Simulation summary

crystal, system, theory, remark, isotropic ²⁷Al hyperfine coupling a [MHz], axial ²⁷Al hyperfine coupling b (A∥ = a + 2b) [MHz]
AlN (aluminum nitride), "Au(Al) center, charge +1, spin 3/2, about C3v symmetry, nucleus: Al with 4 N at 1.87 to 1.89 Å, 3.17 Å from the atom with the most spin, mean of 6 alike", PBEsol on HSE06 geometries, the isotropic part lacks core polarization, -1.55, 0.56
corundum (alumina), "nearest-neighbor Zn(Al)–Si(Al) pair, charge +1, spin 1/2, about C1 symmetry, nucleus: Al with 6 O at 1.85 to 1.97 Å, 1.86 Å from the atom with the most spin", r2SCAN on HSE06 geometries, the isotropic part lacks core polarization, -9.80, -0.40